Computed values

a-InGaZnO$_{4}$ cooled at a rate of 270 × 10¹² K/s, Ga atom (with a share of the trapped electrons; neighbours O at 1.87, 1.91 and 1.91 Å; nearest metal In at 2.88 Å; 1.59 Å from the defect) at an O vacancy (charge 0; the missing O was bonded to 2 In, 1 Ga and 1 Zn; nearest metals Ga at 1.6 Å, In at 1.9 Å, Zn at 2.0 Å, In at 2.3 Å and In at 3.6 Å)
functional: HSE06 ΔSCF on r2SCAN geometries
remark: not checked against measurements; a learned potential made the glass
ΔE$_{B}$(Ga 2p) with respect to the pristine-film Ga average: -0.63 eV